Simulation summary

vdW-DF-cx run on tetragonal Al2B3N3P2 (I-4m2) finished: DOS within ~0.2 eV of EF = 0.244 states/eV per atom
optB86b-vdW run on cubic RhCu (Pm-3m) finished: DOS within ~0.2 eV of EF = 1.405 states/eV per atom, mean Fermi velocity ⟨vF⟩ = 3.098 10⁵ m/s, spin polarization near EF = -24.28 %, largest on-site spin moment = 0.708 μB
PBEsol run on tetragonal Pd8TeS (P-4), shear strain of +3% between the [110] and [001] directions finished: DOS within ~0.2 eV of EF = 0.467 states/eV per atom, strain energy = 1.964 meV atom⁻¹, shearing stress (τ) = 1.327 GPa
PBEsol run on hexagonal SrZnSn (P-6m2), using the SrAgSn cell parameters finished: DOS within ~0.2 eV of EF = 0.526 states/eV per atom
PBEsol run on orthorhombic CuSnPAs (I2_12_12_1) finished: DOS within ~0.2 eV of EF = 0.481 states/eV per atom
optB88-vdW run on tetragonal Au2Ag2Ga (P4/mbm) finished: DOS within ~0.2 eV of EF = 0.303 states/eV per atom
HSE06 run on Ta3CrAl2C2 (P3m1) finished: DOS within ~0.2 eV of EF = 0.276 states/eV per atom
PBEsol run on hexagonal InBi2 (P6/mmm) finished: DOS within ~0.2 eV of EF = 0.509 states/eV per atom
optB88-vdW run on monoclinic HfNbS4 (P2/m) finished: DOS within ~0.2 eV of EF = 0.429 states/eV per atom
HSE06 run on tetragonal Co2NiSn (P4/mmm) (remark: doubtful: it relaxed to a cell whose proportions differ from the given one's by over 8%) finished: DOS within ~0.2 eV of EF = 0.288 states/eV per atom, spin polarization near EF = 8.45 %, G_VRH = 37.64 GPa, Young's modulus (Voigt–Reuss–Hill average) = 103.5 GPa, c11 = 177.9 GPa, c12 = 168.6 GPa
PBEsol run on tetragonal RhPd (I4_1/amd), uniaxial strain ∥ [001]: +1% finished: DOS within ~0.2 eV of EF = 1.719 states/eV per atom, mean Fermi velocity ⟨vF⟩ = 3.061 10⁵ m/s, strain energy = 0.962 meV atom⁻¹, uniaxial normal stress (compression negative) = 2.155 GPa
AM05 run on PbHgSi2P4 (I-4) finished: DOS within ~0.2 eV of EF = 0.187 states/eV per atom
rev-vdW-DF2 run on monoclinic Cu2HgSiSeTe3 (Cm) finished: DOS within ~0.2 eV of EF = 0.033 states/eV per atom
r2SCAN run on MgRuCo2C (P4/mmm), -3% biaxial strain in the (001) plane finished: DOS within ~0.2 eV of EF = 0.608 states/eV per atom, spin polarization near EF = -72.00 %, largest on-site spin moment = 1.089 μB
SCAN run on monoclinic Y2Pt6Al (C2/m) finished: DOS within ~0.2 eV of EF = 0.431 states/eV per atom
PBEsol run on rhombohedral Sn6NO (R-3) finished: DOS within ~0.2 eV of EF = 0.560 states/eV per atom, c11 = 77.18 GPa, c12 = 66.34 GPa, c13 = 59.18 GPa, c33 = 74.59 GPa, c44 = -5.69 GPa
HISS run on tetragonal Ti4CuNi (P4/mmm), pressure: 2 GPa finished: DOS within ~0.2 eV of EF = 0.469 states/eV per atom
r2SCAN run on Fe8Al (I4/mmm) finished: DOS within ~0.2 eV of EF = 0.670 states/eV per atom, spin polarization near EF = -48.61 %, largest on-site spin moment = 2.693 μB
PBEsol run on hexagonal close-packed nickel, shear strain of +2.25% between the [0001] and [1-100] directions finished: DOS within ~0.2 eV of EF = 1.964 states/eV per atom, mean Fermi velocity ⟨vF⟩ = 2.157 10⁵ m/s, spin polarization near EF = -83.26 %, largest on-site spin moment = 0.704 μB, strain energy = 1.029 meV atom⁻¹, shearing stress (τ) = 1.438 GPa; vs experiment: unstrained Ni (fcc, Fm-3m): ordered moment = 0.6 μB (for Ni, 0 K, neutron diffraction)
WC run on orthorhombic MgCdSTe (Amm2) finished: DOS within ~0.2 eV of EF = 0.148 states/eV per atom
rSCAN run on trigonal Ta2WSiC4 (P3m1) finished: DOS within ~0.2 eV of EF = 0.456 states/eV per atom
HSE06 run on tetragonal Zr3C2 (P4/mbm) finished: DOS within ~0.2 eV of EF = 0.487 states/eV per atom, G_VRH = 114.3 GPa, Young's modulus (Voigt–Reuss–Hill average) = 282.6 GPa, c11 = 359.6 GPa, c12 = 78.09 GPa, c13 = 96.65 GPa
HSE06 run on UWN4 (P4/mmm), +1.5% biaxial strain in the (001) plane, other dimensions held finished: DOS within ~0.2 eV of EF = 0.134 states/eV per atom, strain energy = 12.05 meV atom⁻¹, average of the two in-plane principal stresses (tension taken as positive) = 11.69 GPa
LDA run on trigonal Sn2ZrS3Te3 (P3m1), +1.6% strain along the [11-20] axis, no transverse cell relaxation finished: DOS within ~0.2 eV of EF = 0.247 states/eV per atom
WC run on cubic Laves phase EuRh2, -3.6% (001) biaxial strain finished: DOS within ~0.2 eV of EF = 2.567 states/eV per atom, spin polarization near EF = 76.06 %, largest on-site spin moment = 6.543 μB
HSE06 run on orthorhombic MnCo3Pd (Imm2), -2.4% (010) biaxial strain finished: DOS within ~0.2 eV of EF = 0.343 states/eV per atom, spin polarization near EF = -34.42 %, largest on-site spin moment = 3.724 μB
PBEsol run on hexagonal HoTeH (P-6m2) (remark: not the ground state) finished: DOS within ~0.2 eV of EF = 2.329 states/eV per atom, mean Fermi velocity ⟨vF⟩ = 0.493 10⁵ m/s, spin polarization near EF = -91.44 %, largest on-site spin moment = 3.706 μB
PBEsol run on orthorhombic Mn5V3 (Cmmm), using the Mo5V3 cell parameters (remark: doubtful) finished: DOS within ~0.2 eV of EF = 0.979 states/eV per atom, spin polarization near EF = -32.34 %, largest on-site spin moment = 3.013 μB
revTPSS run on cubic NbWMo2 (Fm-3m) finished: DOS within ~0.2 eV of EF = 0.486 states/eV per atom, mean Fermi velocity ⟨vF⟩ = 7.031 10⁵ m/s
AM05 run on monoclinic Ni3AuSn2Sb (Cm) finished: DOS within ~0.2 eV of EF = 0.477 states/eV per atom
HISS run on hexagonal LaHgGa (P6_3/mmc), using the LaZnGa cell parameters finished: DOS within ~0.2 eV of EF = 0.479 states/eV per atom
LDA run on cubic Ba2IrS6 (Fm-3m) finished: DOS within ~0.2 eV of EF = 1.230 states/eV per atom